Calculated properties

gas-phase formation of Nb(CH3O)2F3 and HF from Nb(CH3O)F4 and CH3OH by protonolysis by transition-state theory with Eckart tunneling on ωB97M-V//ωB97X-D3(BJ) (remark: this method missed its lab check on rates; overstated, as the saddle lies below the reactants) → log₁₀[k_∞(100 °C)/(cm³ molec⁻¹ s⁻¹)] -14.8, log₁₀[k_∞(200 °C)/(cm³ molec⁻¹ s⁻¹)] -14.8, log₁₀[k_∞(300 °C)/(cm³ molec⁻¹ s⁻¹)] -14.7, log₁₀[k_∞(400 °C)/(cm³ molec⁻¹ s⁻¹)] -14.7
bare p(2×2)-reconstructed Si(100) with tilted dimers, reaction H2O → OH* + H* (dissociative adsorption), 1.18 nm² surface cell by HSE06-D3(BJ)//r2SCAN+rVV10 (remark: its k-points omit Γ, so the gap may be too wide) → calculated band gap of the thin slab before the reaction step (surface states included) 0.80 eV, E_HOMO − E_vac of the slab before the reaction step -5.51 eV, slab LUMO energy relative to vacuum before the reaction step -4.71 eV, calculated E_gap (thin slab, incl. surface states, TS) 0.83 eV
TiSi2(001) (Strukturbericht C54, clean surface), surface Ti atom (bonded to 8 Si, and to S of the adsorbate; level with the adsorbate-free surface's top heavy atom) beside reacted SO2 (split into 2 × O (on Si and Ti) and S (on Si and Ti)), adsorbate coverage of 0.64 per nm² by r2SCAN ΔSCF on r2SCAN+rVV10 geometries (remark: its lab check passed, but had no case like this; the thin slab distorts; the surface is metastable, as it has a lower form; its calibration, in a metal, may not carry over; other products may be lower) → Ti 2p3/2 binding energy (referenced to the Fermi level, calibrated to one measured line) 453.97 eV
gaseous InCl2(StBu), name: (tert-butanethiolato)dichloroindium by binary-encounter-Bethe (BEB) theory on G0W0 levels//ωB97X-D3(BJ) (remark: not checked against measurements) → rate coefficient for ionization by electron impact (Maxwell–Boltzmann distribution, k_BT_e = 2 eV) 5.9e-16 m³/s, rate coefficient for ionization by electron impact (Maxwell–Boltzmann distribution, k_BT_e = 3 eV) 5.2e-15 m³/s, rate coefficient for ionization by electron impact (Maxwell–Boltzmann distribution, k_BT_e = 5 eV) 3.5e-14 m³/s, rate coefficient for ionization by electron impact (Maxwell–Boltzmann distribution, k_BT_e = 10 eV) 1.8e-13 m³/s
cubic boron monoarsenide (F-43m), B-site Ni (NiB), in the q = +1 charge state by DFT (PBEsol) (remark: rough, as its electronic state depends on the k-points) → distance between Ni and its 4 nearest As neighbours 2.21 Å
amorphous In-Zn-O with In:Zn = 2:1, In atom (neighbours O at 2.05, 2.11, 2.12, 2.20 and 2.33 Å; nearest metal Zn at 3.03 Å; 2.74 Å from the defect) at interstitial H (charge +1; as a hydroxyl; nearest metals In at 2.6 Å, In at 2.6 Å, In at 2.7 Å, Zn at 2.8 Å and Zn at 2.9 Å) by LAK on r2SCAN geometries (remark: such values missed their lab check, which had only other elements; a learned potential made the glass) → indium-115 quadrupolar coupling C_Q 283 MHz, quadrupolar asymmetry 0.70
dissociation of adsorbed H2 into 2 adsorbed H on Ru(0001) precovered with 1.9 N,N'-dimethylacetamidinate per nm², 1.59 nm² cell, Me-amd: N,N'-dimethylacetamidinate by harmonic transition-state theory on r2SCAN+rVV10//rev-vdW-DF2 (remark: the same calculation in rev-vdW-DF2 missed its lab check on clean surfaces' barriers) → log10 of the forward rate constant in s⁻¹ at 200 °C 11.4, log10 of the forward rate constant in s⁻¹ at 300 °C 11.7, log10 of the forward rate constant in s⁻¹ at 400 °C 11.9, base-10 logarithm of the per-site reverse rate constant in s⁻¹ at 300 °C and unit coverages 8.5, log10 of the reactive sticking coefficient at 300 °C, neglecting site blocking by the layer 0.0
gaseous SbCl(OtBu), name: (tert-butoxo)chloroantimony by ωB97M-V//ωB97X-D3(BJ) (remark: not checked against measurements) → adiabatic ionization energy (AIE) 7.39 eV
N vacancy with added H near the HfO2/GaN(0001) interface, 1.5 Å from the HfO2/Ga-face GaN(0001) interface (interface 1), on the GaN side by r2SCAN meta-GGA (remark: one site in one model; the defect moves or rebonds away from this site; includes a wider rearrangement of the stack; not checked against measurements) → hydrogen binding energy (positive when bound, relative to the free atom) for a charge-conserving reaction at q = +1 0.57 eV
(-111) facet of HfF4, surface unit cell of 1.78 nm² by r2SCAN+rVV10 → E_HOMO of the slab (vs. vacuum level) -10.51 eV, conduction band edge position of the slab vs. vacuum -4.49 eV
the reaction MoO2Br2* → MoO2Br* + Br* on Si-terminated tetragonal MoSi2(112) precovered with 16.9 Si per nm², 1.24 nm² cell by RPBE//rev-vdW-DF2 (remark: the layer has a lower arrangement that the search missed; the surface itself rearranges; counts from the reactant's rearranged layer; the top may be too high, as its layer is in a higher form than the reactant's; the top lies below the separated reactants or products) → saddle-point energy with respect to the gaseous reactant -1.13 eV, change in transition-state energy from the clean surface, with both energies relative to the gas 0.19 eV
near-interfacial C-site Si in the SiO2/4H-SiC(1-100) system, in 4H-SiC, 2.1 Å from interface 2, site coordinated by 4 Si by r2SCAN meta-GGA (remark: one site in one model; a metastable level in HSE06; the same calculation in HSE06 missed its lab check) → defect level (+1/0) above E_V of 4H-SiC 0.09 eV